{"compound": "AlB5N6", "space_group": "P-6m2, no. 187", "method": "PBE+D3(BJ)", "ΔEf [eV/atom]": -0.7}
{"compound": "ZrWO5", "space_group": "P1, no. 1", "method": "PBE0", "calculated band gap [eV]": 4.0}